Calculated properties

Q: What does DD-PBE0 on HSE06 geometries give for N at an interstitial site complexed with N at an interstitial site in 4H-SiC (4H polytype, charge -1, spin 1/2, about C1 symmetry, nucleus: N with 1 C at 1.40 Å and 2 Si at 1.68 to 1.76 Å, part of the defect, 2.17 Å from the atom with the most spin) (remark: this charge is never the stable one)?
A: The isotropic part of the nitrogen-14 hyperfine tensor is 1.92 MHz, the dipolar hyperfine coupling T of ¹⁴N (A∥ = A_iso + 2T) is 3.96 MHz, the ¹⁴N NQCC is 2.28 MHz and the local spin population from Voronoi analysis is 0.074 electrons.